DFT results

| Compound | System | Functional | Shortest Sn-N bond length to the leaving ligand in the reactant [angstrom] | Longest Sn–N distance to the leaving group in the reactant [angstrom] | Total Mayer-Wiberg bond order to the leaving ligand | net charge on the dissociating ligand in the undissociated reactant from Bader analysis [e] | Vertical electronic dissociation energy (unrelaxed fragments) [kJ/mol] |
|---|---|---|---|---|---|---|---|
| gas-phase reaction Sn(guan)2 → Sn(guan) + guan | guan: N,N'-diisopropyl-2-dimethylamidoguanidinato | PBE0-D3(BJ) | 2.207 | 2.383 | 0.95 | -0.60 | 375 |